Calculated properties

YB6 in Pm-3m by RPA on RPBE's orbitals, for r2SCAN's lowest face => surface energy by the RPA 1.56 J/m²
MgZrO3 in R3c, carriers: electrons by HSE06 with spin-orbit coupling where it matters, at 300 K => density-of-states mass of the electrons in HSE06 6.97 mₑ
Heusler LiIrGa2, N interstitial by r²SCAN (remark: sensitive to the k-mesh) => binding energy of one added N atom -1.13 eV
ZnHf3N2 in P63/mmc by r²SCAN => density 12.29 g/cm³, energy above competing phases 104 meV/atom, cohesive energy 6.31 eV/atom, states at Fermi level 0.53 per eV per atom
ordered ZnSn0.5Ge0.5N2 in Pmn21 by r²SCAN => calculated band gap 1.01 eV
HfZr3N2 in P-3m1 by r2SCAN+rVV10 => density 8.30 g/cm³, energy above competing phases 31 meV/atom, cohesive energy 7.10 eV/atom, states at Fermi level 0.66 per eV per atom
Zr3ON in C2/m by r²SCAN => formation energy -1.90 eV per atom
ZnInGeAs3(1 1 -1) surface in Cm by r²SCAN => surface energy 0.69 J/m²